At the MACE-MPA-0 (machine-learned potential) level, La4Se7S (P1) shows an energy relative to the composition-weighted average of LaSe2 and LaS2 in their P21/c forms of -1.305 meV atom⁻¹.